Calculations on the reaction Si2H6* → 2 SiH3* on Ir(111) precovered with 1.9 hfac per nm² (1.61 nm² cell, hfac: hexafluoroacetylacetonate) with optB88-vdW//rev-vdW-DF2 (remark: not checked against measurements; an adsorbed state may be short-lived; only a state on top of the layer, and a chemisorbed one may have been missed; it may split as it lands; a bond is so stretched that an adsorbate may be little more than its pieces) yield a reaction energy relative to isolated adsorbed species, without coadsorbate interactions of -2.67 eV.